Simulation summary

Q: What does r²SCAN give for wurtzite AlN alloyed with Ca and Ti at 16.7% and 16.7% of the cation sites, respectively ((0001) film at 0% biaxial strain, one quasi-random Al32Ca8Ti8N48 cell, single domain) (remark: not checked against measurements)?
A: The 33 component of the piezoelectric stress tensor e is 1.37 C m⁻², the 31 component of the piezoelectric stress tensor e is -0.59 C m⁻², the 15 component of the piezoelectric stress tensor e is -0.27 C m⁻² and the e31,f is -1.22 C m⁻².